DFT results

Ti₂Pt₂S₇Se [Cm, no. 8] | PET-OMat-S (machine-learned potential) | lowest optical phonon at the zone centre (negative if imaginary): 79.92 cm⁻¹
TiGeSi₄N₈ [I-4, no. 82] | PET-OMat-S (machine-learned potential) | lowest optical phonon at the zone centre (negative if imaginary): 142.4 cm⁻¹
CoPt₂Cu [I-4m2, no. 119] | SevenNet-l3i5 (machine-learned potential) | lowest optical phonon at the zone centre (negative if imaginary): 104.7 cm⁻¹
HfSSe, free-standing 2D crystal, uniaxially strained by +1.6% along a shortest lattice vector | MACE-MPA-0 (machine-learned potential) | lowest optical phonon at the zone centre (negative if imaginary): 111.3 cm⁻¹